First-principles data

| crystal | symmetry | method | result |
|---|---|---|---|
| magnesium manganese rhodium arsenide Mg2MnRhAs2 | Ibam, No. 72 | r²SCAN | manganese 3d occupation number per atom 5.7; Mn 3d-band center vs. EF (occupied states) -3.23 eV; rhodium 4d occupation number per atom 8.6; Rh 4d-band center vs. EF (occupied states) -2.65 eV; arsenic 4s occupation number per atom 1.7; As 4s-band center vs. EF (occupied states) -11.98 eV |
| Ta-Nb-W compound TaNb4W3 | Pmna, No. 53 | r²SCAN | color coordinate L* 80; CIELAB a* 0.00; CIELAB b* 2; C* (CIELAB color) 2 |
| Pb5(PO4)3Br | P6_3/m, No. 176 | r²SCAN | distance to the convex hull 0.0 meV atom⁻¹; cohesive energy (E_coh) 4.85 eV per atom; D_calc 7.13 g/cm^3; formation energy with SOC -1.926 eV per atom |
| rubidium sulfide Rb2S2 | P-62m, No. 189 | r2SCAN+rVV10 | electron mass m* in the basal (ab) plane 1.4 m₀; electron effective mass along c 0.24 m₀ |